Calculated properties

(100)-oriented tetragonal GaAlP2 surface (space group P-4m2, tetragonal), 9.7 Å film
functional: DFT-PBE
average nearest-neighbor distance ⟨dNN⟩: 2.360 Å
slab thickness between the outermost nuclei: 8.192 Å
minimum distance between any two atoms: 2.332 Å

monoclinic Ge2SSe (space group Pm, monoclinic), freestanding sheet, 1 layer
functional: rev-vdW-DF2
average nearest-neighbor distance ⟨dNN⟩: 2.468 Å
thickness excluding van der Waals radii: 2.502 Å
lattice parameter a: 3.836 Å
cell parameter along the b axis: 4.266 Å

trigonal Mg3ICl5 (space group P31m, trigonal), freestanding sheet, 1 layer
functional: r2SCAN+D3(BJ)
average nearest-neighbor distance ⟨dNN⟩: 2.539 Å
thickness excluding van der Waals radii: 3.211 Å
lattice parameter a: 6.400 Å

(100)-oriented orthorhombic NbNi3 surface (space group Pmmn, orthorhombic), 8.5 Å film
functional: DFT-PBE
average nearest-neighbor distance ⟨dNN⟩: 2.515 Å
slab thickness between the outermost nuclei: 6.352 Å
minimum distance between any two atoms: 2.453 Å

NiSe, film with its surfaces parallel to the (11-20) planes, about 10 Å thick, with Te for the outermost Se
functional: DFT-PBEsol
average nearest-neighbor distance ⟨dNN⟩: 2.347 Å
thickness excluding van der Waals radii: 8.867 Å
separation between a replacement atom and the closest atom in the rest of the thin film: 2.476 Å

(100)-oriented monoclinic RuNiGe2 surface (space group P21, monoclinic), 14.3 Å film
functional: DFT-PBE
average nearest-neighbor distance ⟨dNN⟩: 2.437 Å
slab thickness between the outermost nuclei: 12.91 Å
minimum distance between any two atoms: 2.373 Å

(010)-oriented orthorhombic Ta2NbCN2 surface (space group Amm2, orthorhombic), 18.5 Å film
functional: DFT-PBE
average nearest-neighbor distance ⟨dNN⟩: 2.081 Å
slab thickness between the outermost nuclei: 17.52 Å
minimum distance between any two atoms: 1.978 Å

(010)-oriented orthorhombic HfTiSi2 surface (space group Pmc21, orthorhombic), 5.1 Å film
functional: DFT-PBEsol
average nearest-neighbor distance ⟨dNN⟩: 2.499 Å
slab thickness between the outermost nuclei: 4.263 Å
minimum distance between any two atoms: 2.380 Å

(010)-oriented monoclinic SiGe2N4 surface (space group P21/m, monoclinic), 7.6 Å film
functional: DFT-PBEsol
average nearest-neighbor distance ⟨dNN⟩: 1.741 Å
slab thickness between the outermost nuclei: 6.666 Å
minimum distance between any two atoms: 1.623 Å

(010)-oriented β-NaFeO2-type ZnGeN2 surface, 6.5 Å film
functional: DFT-PBE
average nearest-neighbor distance ⟨dNN⟩: 1.860 Å
slab thickness between the outermost nuclei: 5.261 Å
minimum distance between any two atoms: 1.776 Å

(010)-oriented orthorhombic PdNiSi2 surface (space group Pmc21, orthorhombic), 11.7 Å film
functional: DFT-PBEsol
average nearest-neighbor distance ⟨dNN⟩: 2.326 Å
slab thickness between the outermost nuclei: 10.52 Å
minimum distance between any two atoms: 2.285 Å

(100)-oriented orthorhombic TiGeSi surface (space group Fdd2, orthorhombic), 4.9 Å film
functional: DFT-PBE
average nearest-neighbor distance ⟨dNN⟩: 2.378 Å
slab thickness between the outermost nuclei: 3.297 Å
minimum distance between any two atoms: 2.310 Å

Ti2ZrCN2 (space group P3m1), (11-20) surface, 9.3 Å film
functional: DFT-PBEsol
average nearest-neighbor distance ⟨dNN⟩: 2.074 Å
slab thickness between the outermost nuclei: 7.849 Å
minimum distance between any two atoms: 1.975 Å

BSb, film with its surfaces parallel to the (110) planes, about 8 Å thick, with N for the outermost Sb
functional: DFT-PBE
average nearest-neighbor distance ⟨dNN⟩: 1.732 Å
thickness excluding van der Waals radii: 5.352 Å
separation between a replacement atom and the closest atom in the rest of the thin film: 1.385 Å

(010)-oriented orthorhombic TiNbB2 surface (space group Amm2, orthorhombic), 8.2 Å film
functional: DFT-PBE
average nearest-neighbor distance ⟨dNN⟩: 2.050 Å
slab thickness between the outermost nuclei: 6.491 Å
minimum distance between any two atoms: 1.748 Å

ZnSiCS, film with its surfaces parallel to the (11-20) planes, about 8 Å thick (on the ordered crystal's own axes), with O for the outermost S
functional: DFT-PBEsol
average nearest-neighbor distance ⟨dNN⟩: 1.920 Å
thickness excluding van der Waals radii: 6.398 Å
separation between a replacement atom and the closest atom in the rest of the thin film: 1.652 Å

monoclinic Ta2PdSe6 (space group C2/m, monoclinic), freestanding sheet, 1 layer
functional: PBE+D3(BJ)
average nearest-neighbor distance ⟨dNN⟩: 2.535 Å
thickness excluding van der Waals radii: 3.940 Å
lattice parameter a: 3.362 Å
cell parameter along the b axis: 18.87 Å

(010)-oriented monoclinic CSi2N4 surface (space group P21/m, monoclinic), 5.5 Å film
functional: DFT-PBEsol
average nearest-neighbor distance ⟨dNN⟩: 1.486 Å
slab thickness between the outermost nuclei: 4.954 Å
minimum distance between any two atoms: 1.278 Å

(110)-oriented orthorhombic BaFe2S3 surface (space group Cmcm, orthorhombic), 20.3 Å film
functional: DFT-PBE
remark: doubtful
average nearest-neighbor distance ⟨dNN⟩: 2.336 Å
slab thickness between the outermost nuclei: 19.05 Å
minimum distance between any two atoms: 2.146 Å

(001)-oriented cubic NbAl12 surface (space group Im-3, cubic), 7.6 Å film
functional: DFT-PBEsol
average nearest-neighbor distance ⟨dNN⟩: 2.706 Å
slab thickness between the outermost nuclei: 6.396 Å
minimum distance between any two atoms: 2.647 Å

(11-20)-oriented trigonal ZnSnAs2 surface (space group P3m1, trigonal), 8.4 Å film
functional: DFT-PBE
average nearest-neighbor distance ⟨dNN⟩: 2.515 Å
slab thickness between the outermost nuclei: 6.840 Å
minimum distance between any two atoms: 2.427 Å

(110)-oriented cubic Rb2SiF6 surface (space group Fm-3m, cubic), 6.1 Å film
functional: DFT-r2SCAN
average nearest-neighbor distance ⟨dNN⟩: 1.956 Å
slab thickness between the outermost nuclei: 5.083 Å
minimum distance between any two atoms: 1.681 Å

rhombohedral CoBi2Se4 (space group R-3m, rhombohedral), freestanding sheet, 2 layers
functional: rev-vdW-DF2
average nearest-neighbor distance ⟨dNN⟩: 2.703 Å
thickness excluding van der Waals radii: 22.50 Å
average spacing between adjacent layers: 12.61 Å

(11-20)-oriented trigonal Al3As2Sb surface (space group P3m1, trigonal), 4.1 Å film
functional: DFT-PBEsol
average nearest-neighbor distance ⟨dNN⟩: 2.444 Å
slab thickness between the outermost nuclei: 2.977 Å
minimum distance between any two atoms: 2.402 Å

(101)-oriented tetragonal Fe2B surface (space group I4/mcm, tetragonal), 8.0 Å film
functional: DFT-PBEsol
average nearest-neighbor distance ⟨dNN⟩: 2.062 Å
slab thickness between the outermost nuclei: 6.782 Å
minimum distance between any two atoms: 1.989 Å

(11-20)-oriented hexagonal NbMoN2 surface (space group P-6m2, hexagonal), 5.8 Å film
functional: DFT-PBEsol
average nearest-neighbor distance ⟨dNN⟩: 2.070 Å
slab thickness between the outermost nuclei: 4.212 Å
minimum distance between any two atoms: 2.011 Å

tetragonal BiOBr (space group P4/nmm, tetragonal), freestanding sheet, 2 layers
functional: r2SCAN+D3(BJ)
average nearest-neighbor distance ⟨dNN⟩: 2.607 Å
thickness excluding van der Waals radii: 13.94 Å
average spacing between adjacent layers: 8.268 Å

Li2Au5 (space group C2/m), (110) surface, 8.0 Å film
functional: DFT-PBEsol
average nearest-neighbor distance ⟨dNN⟩: 2.701 Å
slab thickness between the outermost nuclei: 7.297 Å
minimum distance between any two atoms: 2.664 Å

GaAlN2, (100) film, about 10 Å thick ({11-20} on the underlying hexagonal axes), with Sb for the outermost Al
functional: DFT-PBE
average nearest-neighbor distance ⟨dNN⟩: 1.906 Å
thickness excluding van der Waals radii: 8.721 Å
separation between a replacement atom and the closest atom in the rest of the thin film: 2.053 Å

(100)-oriented tetragonal NaZnSb surface (space group P4/nmm, tetragonal), 6.6 Å film
functional: DFT-r2SCAN
average nearest-neighbor distance ⟨dNN⟩: 2.814 Å
slab thickness between the outermost nuclei: 4.908 Å
minimum distance between any two atoms: 2.594 Å

chalcopyrite MgSiN2 (space group I-42d), (110) surface, 4.9 Å film
functional: DFT-PBEsol
average nearest-neighbor distance ⟨dNN⟩: 1.767 Å
slab thickness between the outermost nuclei: 3.617 Å
minimum distance between any two atoms: 1.643 Å

HfTiN2 (space group P-6m2), (11-20) surface, 6.1 Å film
functional: DFT-PBEsol
average nearest-neighbor distance ⟨dNN⟩: 2.031 Å
slab thickness between the outermost nuclei: 4.586 Å
minimum distance between any two atoms: 1.950 Å